First-principles data

We ran MACE-MPA-0 (machine-learned potential) on MoW3Ta3 [R3m] and found that its C44 is 122.8 GPa, its Poisson's ratio from the Hill-averaged bulk and shear moduli is 0.351, its longitudinal sound velocity v_l (polycrystalline) is 5.127 km/s, its speed of sound (shear waves, polycrystal) is 2.459 km/s and its θ_D from elastic constants is 321.2 K.

We ran MACE-MPA-0 (machine-learned potential) on the (100) surface of Au2Cu2SnBi [I4mm] (6.3 Å film) and found that its E_surf is 0.62 J/m2.

We ran DFT-LDA on Rb2TeCl4I2 [I4/m] and found that its Hill-averaged shear modulus G_H is 8.46 GPa, its Hill-averaged Young's modulus is 22.76 GPa, its C11 is 34.89 GPa, its C12 is 12.40 GPa, its C13 is 22.95 GPa and its C33 is 41.22 GPa.

We ran DFT-LDA on the (111) surface of Rb2TaCl6 [Fm-3m] (17.2 Å film) and found that its D(E) averaged from about 0.2 eV below to about 0.2 eV above E_F is 1.096 states/eV per atom.

When the (10-11) surface of Au2Ag3 [R-3m] (9.9 Å film) is calculated with SCAN+rVV10, the work function φ is 4.74 eV.

We ran optB88-vdW on a (101) slab of Pt2Hf (t_film ≈ 13 Å, surface ∥ parent {301}_tet, Cu replacing the outermost Pt) and found that its computed E_g is 0.00 eV.

We ran r2SCAN+SOC on neutral interstitial copper in CuAu5Ca6 [Cmmm] (supercell size: 36 atoms) and found that its D(E) averaged from about 0.4 eV below to about 0.4 eV above E_F is 0.543 states/eV per atom.

When the Ag2LaSi2(100) surface [I4/mmm] (slab thickness = 8.5 Å) is calculated with DFT-LDA, the D(E) averaged from about 0.2 eV below to about 0.2 eV above E_F is 0.499 states/eV per atom.

When the neutral tin vacancy in ordered Sn0.5Si1.5GeC [C2] (supercell size: 32 atoms) is calculated with r²SCAN, the maximum host-atom displacement Δr_max is 0.477 Å.

We ran HSE06+D3 on VNICl3 [P-1] and found that its computed E_g is 2.41 eV.

We ran WC on a neutral Y-on-Te antisite in CaYTeSe [R3m] (28-atom cell) and found that its D(E) averaged from about 0.4 eV below to about 0.4 eV above E_F is 0.502 states/eV per atom.

We ran HSE on a neutral Ta vacancy in Zr4TaN4 [I4/m] (36-atom cell, from the pure elements) (remark: doubtful: it includes the strain energy of another functional's geometry) and found that its formation enthalpy is 2.63 eV.